First-principles data

| Compound | Symmetry | experiment | Theory | Result |
|---|---|---|---|---|
| ZnBeSiO$_4$ | I2$_1$2$_1$2$_1$ | - | DFT (r2SCAN) | ρ$_{calc}$ 4.14 g cm⁻³; energy above the convex hull of competing phases 69 meV/atom; cohesive energy per atom 5.61 eV atom⁻¹ |
| Li$_5$AuI$_6$ | P3m1 | - | r2SCAN+rVV10 | ρ$_{calc}$ 4.36 g cm⁻³; energy above the convex hull of competing phases 56 meV/atom; cohesive energy per atom 2.81 eV atom⁻¹ |
| LaIrZn | P-62m | - | DFT (r2SCAN) | ρ$_{calc}$ 10.53 g cm⁻³; energy above the convex hull of competing phases 23 meV/atom; cohesive energy per atom 4.83 eV atom⁻¹; density of states at the Fermi level 0.46 per eV per atom |
| CaYPt2 | P4/mmm | - | DFT (r2SCAN) | ρ$_{calc}$ 10.20 g cm⁻³; energy above the convex hull of competing phases 25 meV/atom; cohesive energy per atom 5.54 eV atom⁻¹; density of states at the Fermi level 0.43 per eV per atom |
| Cs$_3$TlTeS | Pmn2$_1$ | - | optB86b-vdW | ρ$_{calc}$ 5.26 g cm⁻³; energy above the convex hull of competing phases 23 meV/atom |
| Cu2SiTe3 | Cc | Cu2SiTe3 (phase not stated): density 5.69 g/cm³ (X-ray density from lattice parameters) | DFT (r2SCAN) | ρ$_{calc}$ 5.73 g cm⁻³; energy above the convex hull of competing phases 21 meV/atom; cohesive energy per atom 3.32 eV atom⁻¹ |
| Rb2LiNiF6 | I4/mmm | - | DFT (r2SCAN) | ρ$_{calc}$ 4.35 g cm⁻³; energy above the convex hull of competing phases 28 meV/atom; cohesive energy per atom 3.99 eV atom⁻¹ |
| Ba$_2$MgInBi$_4$ | Cm | - | DFT (r2SCAN) | ρ$_{calc}$ 7.26 g cm⁻³; energy above the convex hull of competing phases 58 meV/atom; cohesive energy per atom 2.84 eV atom⁻¹; density of states at the Fermi level 0.26 per eV per atom |
| N$_3$S$_4$Cl | Cmcm | - | r2SCAN+D4 | ρ$_{calc}$ 1.97 g cm⁻³; energy above the convex hull of competing phases 415 meV/atom |
| Ca$_3$(CN$_2$)Te$_2$ | C2/m | - | r2SCAN+rVV10 | ρ$_{calc}$ 3.76 g cm⁻³; energy above the convex hull of competing phases 52 meV/atom; cohesive energy per atom 5.05 eV atom⁻¹ |
| KTiCl$_3$ | P6$_3$/mmc | - | r2SCAN+rVV10 | ρ$_{calc}$ 2.61 g cm⁻³; energy above the convex hull of competing phases 4 meV/atom; cohesive energy per atom 4.00 eV atom⁻¹ |
| ordered K$_{2.5}$Na$_{0.5}$P | P-6m2 | - | r2SCAN+rVV10 | ρ$_{calc}$ 1.81 g cm⁻³; cohesive energy per atom 1.98 eV atom⁻¹ |